With r²SCAN+rVV10, we obtain for Hf0.5Zr0.5O2:(Ta,N) in the polar Pca2₁ phase, 6.25% cation-site Ta and 3.12% anion-site N (zero stress, one Hf15Zr15Ta2O62N2 special quasirandom structure (SQS)) a volumetric mass density of 8.437 g/cm3 and an effective polar phonon frequency of 311 cm⁻¹. Calculations on Ru65B35 in amorphous form (formed by rapid cooling of the melt) with GGA-PBEsol (remark: a learned potential made the glass) yield a density d of 10.4 g/cm3. With r²SCAN+rVV10, we obtain for Sr+Mo co-substituted ZrO2 with the tetragonal P42/nmc structure (cation-site fractions: 6.25% Sr, 6.25% Mo) (zero stress, one Zr28Sr2Mo2O64 special quasirandom structure (SQS)) a volumetric mass density of 5.965 g/cm3 and an effective polar phonon frequency of 240 cm⁻¹. Calculations on Si randomly substituted for Ni in Ni2Si (No. 62) (18% of Ni sites, equivalent to 12.0 per 100 total lattice sites) with GGA-PBEsol (remark: many defects may have changed form on relaxing; a cell changed shape, which a film might not allow) yield a crystallographic density D_x of 6.71 g/cm3 and a volumetric strain with respect to the ideal crystal with an equal number of sites (error bar of at least 0.5 percentage points) of 4.8 %.